DFT results

| Formula | Space group | Case | Functional | Result |
|---|---|---|---|---|
| ordered Ba0.5Sr0.5F | R-3m | (11-20) surface, 6.6 Å thick film | hybrid DFT (HSE06) | DOS near EF (about ±0.2 eV) 0.254 states/eV per atom |
| Sn2Pd4La | P42/mnm | (100) surface, 12.0 Å thick film | DFT (PBEsol) | DOS near EF (about ±0.2 eV) 0.531 states/eV per atom |
| dihafnium silicide | I4/mcm | (100) surface, 13.0 Å thick film | r²SCAN+SOC | DOS near EF (about ±0.2 eV) 0.559 states/eV per atom |
| HfSc2Mg | R-3m | - | HSE12 | DOS near EF (about ±0.2 eV) 0.726 states/eV per atom; mean Fermi speed 2.918 10⁵ m/s |
| CuCo2Zr2 | P4/mbm | - | HSE12s | DOS near EF (about ±0.2 eV) 0.747 states/eV per atom |
| CuScB | Cmcm | - | hybrid DFT (HSE06) | DOS near EF (about ±0.2 eV) 0.241 states/eV per atom |
| PdCoGe2Si2 | R3m | - | SG4 | DOS near EF (about ±0.2 eV) 0.256 states/eV per atom |
| AlCu4 | P21/m | (010) surface, 8.3 Å thick film | hybrid DFT (HSE06) | DOS near EF (about ±0.2 eV) 0.270 states/eV per atom |